We ran ωB97M-V//ωB97X-D3(BJ) on the gas-phase reaction Si(CH3)2(N(CH3)2)2 + SiF(OSiH3)3 → SiF(CH3)2(N(CH3)2) + Si(OSiH3)3(N(CH3)2) (second reactant: a molecular model of a fluoride; surface modeled: silica) and found that its κ_Eck at 100 °C for the highest-lying TS is 1, its κ_Eck at 200 °C for the highest-lying TS is 1, its κ_Eck at 300 °C for the highest-lying TS is 1 and its κ_Eck at 400 °C for the highest-lying TS is 1.
We ran r2SCAN+rVV10//rev-vdW-DF2 on the Langmuir–Hinshelwood step CH3OH* + Cl* → CH3O* + HCl* on the (111) surface of Ir precovered with 7.8 Cl per nm² (1.03 nm² cell) (remark: not checked against measurements; the layer rearranges into a higher form than its reference, and a lower one may exist; the search may have missed a lower arrangement of the layer) and found that its ΔE of reaction with adsorbates at infinite separation is 1.21 eV.
We ran transition-state theory on rev-vdW-DF2//r2SCAN+rVV10 on the reaction HfCl4 → HfCl3* + Cl* at a full inhibitor layer of methanesulfonic acid (bound by MeSO3H → CH3SO3* + ½ H2; 6.1 per nm²), less one molecule per cell, on bare W(110) (1.48 nm² cell, gas at 10 Pa) (remark: not checked against measurements; from a constrained structure, not a true saddle; the inhibitors move aside, over an unknown barrier; the product can fall back, so it assumes a further step that takes 1 s; the top may be a constrained point on the way into the layer; with estimated vibrations) and found that its log10 of the net rate per site in s⁻¹ at 150 °C, ignoring competing reactions is -2.3, its log10 of the net rate per site in s⁻¹ at 250 °C, ignoring competing reactions is -4.6 and its log10 of the net rate per site in s⁻¹ at 350 °C, ignoring competing reactions is -6.0.
We ran PBE0-D3(BJ) on the gas-phase reaction W(OEt)6 + NH3 → W(NH2)(OEt)5 + EtOH (remark: not checked against measurements) and found that its enthalpy of reaction at 298 K is 46.7 kJ mol⁻¹ and its reaction entropy at 298 K and 1 bar is 35 J/(mol K).
We ran r2SCAN ΔSCF on r2SCAN+rVV10 geometries on an F atom (bonded to Si; F-Si 1.66 Å) of intact adsorbed SiF4 on amorphous InGaZnO4 surface at a coverage of 6.9 OH per nm² (coverage 0.86 per nm²) (remark: not checked against measurements; one small patch, and a learned potential made the glass; the surface is metastable, as it has a lower form; a bond of the surface opens) and found that its F 1s binding energy shift relative to F bonded to Si in gas-phase SiF4 is -3.04 eV, its initial-state contribution to the F 1s core-level shift relative to F bonded to Si in gas-phase SiF4 is -1.11 eV and its F 1s core-level shift minus its initial-state part, relative to F bonded to Si in gas-phase SiF4 is -1.93 eV.
We ran DD-PBE0 on HSE06 geometries on B on Si's site next to C on Si's site in beta-Si3N4 in P63/m (charge +1, spin 1, about Cs symmetry, nucleus: Si with 4 N at 1.70 to 1.81 Å, 1.81 Å from the atom with the most spin) and found that its spin density integrated over the atom's Voronoi cell is 0.005 electrons.
We ran r2SCAN+rVV10 on the reaction BH3(g) → BH2* + H* (dissociative adsorption; BH2 goes to the Ge atom and H to the Si atom) at two bonded surface atoms (bare Si and bare Ge) on H-terminated Si(110) except at the reaction site (1.25 nm² cell) and found that its transition-state interatomic distance of the B–Ge bond made in the reaction is 2.05 Å, its transition-state interatomic distance of the H–Si bond made in the reaction is 1.54 Å, its TS bond length of the B–H bond that is cleaved is 1.80 Å and its lower bound on the imaginary frequency of the transition state is 386 cm⁻¹.
We ran HISS + transition-state theory with a kT/h prefactor on ordinary oxygen site in the vicinity of the interface of amorphous Al2O3 on amorphous InGaZn4O7 (0.2 Å into the amorphous Al2O3 from interface 1, total charge +1, reaction: O-H → H on another O, sought towards the channel's middle) (remark: one path at one site in one model; the reactants have a lower arrangement; not checked against measurements) and found that its log10(k_forward [s⁻¹]), ZPE included, at 125 °C is 0.9 and its log10(k_forward [s⁻¹]), ZPE included, at 400 °C is 6.0.
When a Ga atom (bonded to 4 O; to 5 O without the defect; 3.87 Å from the defect) at an O vacancy holding one H (charge -1; as H on metal; the missing O was bonded to 2 Ga and 1 Zn; nearest metals Ga at 1.6 Å, Ga at 1.7 Å, Zn at 2.1 Å, Zn at 2.6 Å and Zn at 3.5 Å) in amorphous Ga-Zn oxide (Ga:Zn = 1:2) is calculated with r2SCAN (remark: not checked against measurements; a learned potential made the glass; metals trap two of the electrons, and in HSE06 such forms are almost never as stable as charge +1; without the cell's charged background, about 0.2 eV higher per unit of positive charge; with the core hole its sign may differ), the ΔE_B(Ga 1s, initial state) with respect to the pristine-film Ga average is 0.12 eV and the Ga 1s binding energy shift in the initial-state approximation, relative to the same atom without the defect is -0.03 eV.
When an ordered monolayer of the phosphonic acid C4H11O3P (R-PO(OH)2 → RPO3H* + ½ H2, R = butyl) on clean silver (111) surface (3.97 molecules per nm², 2 per cell) is calculated with rev-vdW-DF2 (remark: not checked against measurements), the average reaction energy per adsorbate (uncoated surface and gas as reference, negative = favourable) is -1.39 eV, the reaction energy per unit area relative to the uncoated surface and gas-phase molecules (negative = favorable) is -5.5 eV/nm² and the substrate workfunction (WF) before SAM deposition is 4.80 eV.
We ran RPBE + defect scattering theory on platinum on a lattice site in Rh in Fm-3m, cubic (remark: spin-orbit coupling would change it) and found that its dilute-limit defect resistivity per at.% is 0.179 μΩ cm per at.%.
When a C atom (bonded to 2 H and C, and to Si of the surface; one of 2 alike) of intact adsorbed C2H4 on clean Si-Co-Si trilayer-terminated CoSi2(111) (coverage 0.91 per nm²) is calculated with r2SCAN ΔSCF on r2SCAN+rVV10 geometries (remark: its lab check passed, but had no case like this), the C 1s binding energy (referenced to the Fermi level, calibrated to one measured line) is 283.47 eV.
We ran PBEsol on HSE06 geometries on a pair made of a missing silicon atom and a carbon-on-silicon antisite in 4H-SiC (4H polytype, charge -1, spin 3/2, on the hexagonal site of Si and the quasi-cubic site of Si, about Cs symmetry, nucleus: Si with 4 C at 1.82 to 1.90 Å, 3.79 Å from the atom with the most spin, mean of 2 alike) and found that its spin density integrated over the atom's Voronoi cell is 0.011 electrons.
When [WO2(C2H4NO2)(OH)2]⁻(aq) (distorted octahedral, singlet, ligand bound by 1 amine N and 1 carboxyl O; ligand, in any protonation state: glycinate) is calculated with B3LYP-D4/C-PCM with no outer waters, the highest harmonic frequency is 3805 cm⁻¹.
When Zn2Lu in Imma, orthorhombic (r2SCAN structure, axes a < b < c) is calculated with HSE06 + Boltzmann transport with a constant mean free path (remark: the same calculation in r2SCAN missed its lab check), the Hall carrier density at 295 K from the absolute value of the average Hall coefficient is 4.96 ×10²² cm⁻³ and the Hall mobility per nm of mean free path at 295 K is 0.888 cm²/Vs.
When Ga-substituted anatase TiO2 with 2 Ga on the Ti sublattice and 1 vacancy on the O sublattice per 16 f.u. (lowest arrangement found, stress-free, space group P2/m, the ideal anatase cell's axes a ≤ b) is calculated with PBEsol (remark: not checked against measurements), the unit cell parameter a is 3.729 Å, the unit-cell dimension b is 3.811 Å, the unit cell parameter c is 9.733 Å, the formula-unit volume is 34.58 Å^3 and the maximum lattice angle deviation from 90° is 0.6 °.